First-principles data

| crystal | method | remark | result |
|---|---|---|---|
| Fm-3m Cu(100) on Pm-3m SrZrO3(100) | r2SCAN+rVV10 with HSE06 band edges | this method failed a lab check: a barrier's change between two metals on one substrate | n-type Schottky barrier 1.43 eV; p-type Schottky barrier 3.42 eV |
| Fm-3m TaN(100) on F-43m GaSb(100) | r2SCAN+rVV10 with HSE06 band edges | this method failed a lab check: a barrier's change between two metals on one substrate | n-type Schottky barrier 0.626 eV; p-type Schottky barrier -0.0116 eV |
| Pm-3m LuMg(110) on Pnma NdGaO3(100) | r2SCAN+rVV10 with HSE06 band edges | this method failed a lab check: a barrier's change between two metals on one substrate; 4f levels left out | n-type Schottky barrier 1.38 eV; p-type Schottky barrier 4.30 eV |
| W5Si3(110)/HfSe2(0001) interface | r2SCAN+rVV10 with HSE06 band edges | this method failed a lab check: a barrier's change between two metals on one substrate | n-type Schottky barrier 0.174 eV; p-type Schottky barrier 0.825 eV |
| Pm-3m SrHg(110) on Fm-3m SrF2(110), fit 2 | r2SCAN+rVV10 with HSE06 band edges | this method failed a lab check: a barrier's change between two metals on one substrate | n-type Schottky barrier 1.16 eV; p-type Schottky barrier 7.91 eV |
| Bi(0001) in contact with LaScO3(001) | r2SCAN+rVV10 with HSE06 band edges | - | n-type Schottky barrier 3.07 eV |
| 1L-GaSe/W(111) interface | r2SCAN+rVV10 with HSE06 band edges | the sheet didn't stay whole; this method failed a lab check: a barrier's change between two contacts, against spectra | n-type Schottky barrier 1.62 eV; p-type Schottky barrier 1.37 eV |
| Co2MnGe(100)/AlP(100) interface, fit 2 | r2SCAN+rVV10 with HSE06 band edges | this method failed a lab check: a barrier's change between two metals on one substrate | n-type Schottky barrier 0.0601 eV; p-type Schottky barrier 2.21 eV |
| NbSe2(0001)/InSe(0001) (P-6m2) interface | r2SCAN+rVV10 with HSE06 band edges | this method failed a lab check: a barrier's change between two metals on one substrate | n-type Schottky barrier 0.992 eV; p-type Schottky barrier 0.109 eV |
| MnPt(001)/SiS2(010) interface | r2SCAN+rVV10 with HSE06 band edges | this method failed a lab check: a barrier's change between two metals on one substrate | n-type Schottky barrier 2.22 eV; p-type Schottky barrier 1.66 eV |
| MnSi on a GaAs(001) substrate | r2SCAN with HSE06 band edges | this method failed a lab check: a barrier's change between two contacts on one III–V crystal; this method failed a lab check: a barrier's change between two nitrides or other such compounds on Si or Ge | n-type Schottky barrier 0.576 eV; p-type Schottky barrier 0.649 eV |
| NbSi2 on an InAlAs2(001) substrate | r2SCAN with HSE06 band edges | this method failed a lab check: a barrier's change between two contacts on one III–V crystal; this method failed a lab check: a barrier's change between two nitrides or other such compounds on Si or Ge | n-type Schottky barrier 0.535 eV; p-type Schottky barrier 0.825 eV |
| 1L-ZrSe2/TaS2 interface | r2SCAN+rVV10 with HSE06 band edges | this method failed a lab check: a barrier's change between two contacts, against spectra | n-type Schottky barrier 0.985 eV; p-type Schottky barrier 0.0572 eV |
| I4/mmm SrGa4(112) on R-3m CaCN2(01-12) | r2SCAN+rVV10 with HSE06 band edges | this method failed a lab check: a barrier's change between two metals on one substrate | n-type Schottky barrier 2.08 eV; p-type Schottky barrier 2.78 eV |
| Cu(110)/Sc2S3(001) interface | r2SCAN+rVV10 with HSE06 band edges | this method failed a lab check: a barrier's change between two metals on one substrate | n-type Schottky barrier 0.237 eV; p-type Schottky barrier 1.69 eV |
| V on a CdS(10-10) substrate | r2SCAN with HSE06 band edges | this method failed a lab check: a barrier's change between two contacts on one III–V crystal; this method failed a lab check: a barrier's change between two nitrides or other such compounds on Si or Ge | n-type Schottky barrier 0.00521 eV; p-type Schottky barrier 2.16 eV |
| P63/mmc C(0001) on P63/mmc K3Sb(0001) | r2SCAN+rVV10 with HSE06 band edges | this method failed a lab check: a barrier's change between two metals on one substrate | n-type Schottky barrier 0.648 eV; p-type Schottky barrier 0.221 eV |
| ZrGe2(010)/InAs(100) interface | r2SCAN+rVV10 with HSE06 band edges | this method failed a lab check: a barrier's change between two metals on one substrate | n-type Schottky barrier -0.0969 eV; p-type Schottky barrier 0.388 eV |
| Ir2P(111)/ZnO(0001)A interface | r2SCAN+rVV10 with HSE06 band edges | this method failed a lab check: a barrier's change between two metals on one substrate | n-type Schottky barrier 0.809 eV; p-type Schottky barrier 1.71 eV |
| Fm-3m Rh2P(110) on Pm-3m RbCaF3(110) | r2SCAN+rVV10 with HSE06 band edges | this method failed a lab check: a barrier's change between two metals on one substrate | n-type Schottky barrier 3.26 eV; p-type Schottky barrier 5.46 eV |
| Ta(110)/orthorhombic BaTiO3(010) interface | r2SCAN+rVV10 with HSE06 band edges | this method failed a lab check: a barrier's change between two metals on one substrate | n-type Schottky barrier 0.133 eV; p-type Schottky barrier 3.38 eV |
| CuAu(101) in contact with Ta2O5(100) | r2SCAN+rVV10 with HSE06 band edges | - | n-type Schottky barrier 0.610 eV |
| Rh on an InGaAs2(001) substrate | r2SCAN with HSE06 band edges | this method failed a lab check: a barrier's change between two contacts on one III–V crystal; this method failed a lab check: a barrier's change between two nitrides or other such compounds on Si or Ge | n-type Schottky barrier 0.0788 eV; p-type Schottky barrier 0.440 eV |
| 1L-MoTe2/Sn(101) interface | r2SCAN+rVV10 with HSE06 band edges | this method failed a lab check: a barrier's change between two contacts, against spectra | n-type Schottky barrier 0.517 eV; p-type Schottky barrier 0.859 eV |
| Ir2Si(010)/HoNiSb(110) interface | r2SCAN+rVV10 with HSE06 band edges | this method failed a lab check: a barrier's change between two metals on one substrate; 4f levels left out | n-type Schottky barrier 0.128 eV; p-type Schottky barrier 0.286 eV |
| TmTl(111)/MgBr2(0001) interface | r2SCAN+rVV10 with HSE06 band edges | this method failed a lab check: a barrier's change between two metals on one substrate; 4f levels left out | n-type Schottky barrier 0.0514 eV; p-type Schottky barrier 5.41 eV |
| TiN(100)/Cu3TaTe4(100) interface | r2SCAN+rVV10 with HSE06 band edges | this method failed a lab check: a barrier's change between two metals on one substrate | n-type Schottky barrier 0.251 eV; p-type Schottky barrier 1.38 eV |
| AuSn(0001)/BaF2(111) interface | r2SCAN+rVV10 with HSE06 band edges | this method failed a lab check: a barrier's change between two metals on one substrate | n-type Schottky barrier 3.22 eV; p-type Schottky barrier 5.61 eV |
| La on InP(110) | r2SCAN with HSE06 band edges | this method failed a lab check: a barrier's change between two contacts on one III–V crystal; this method failed a lab check: a barrier's change between two nitrides or other such compounds on Si or Ge | n-type Schottky barrier 0.0816 eV; p-type Schottky barrier 1.25 eV |
| Fm-3m HfN(100) on P-421m BaS3(001) | r2SCAN+rVV10 with HSE06 band edges | this method failed a lab check: a barrier's change between two metals on one substrate | n-type Schottky barrier 0.424 eV; p-type Schottky barrier 2.03 eV |
| Hf5Ge3(10-10)/Ca2SnO4(010) interface | r2SCAN+rVV10 with HSE06 band edges | this method failed a lab check: a barrier's change between two metals on one substrate | n-type Schottky barrier 0.254 eV; p-type Schottky barrier 4.22 eV |
| Mo2B(001)/Cu2HgGeS4(001) interface | r2SCAN+rVV10 with HSE06 band edges | this method failed a lab check: a barrier's change between two metals on one substrate | n-type Schottky barrier 0.552 eV; p-type Schottky barrier 0.532 eV |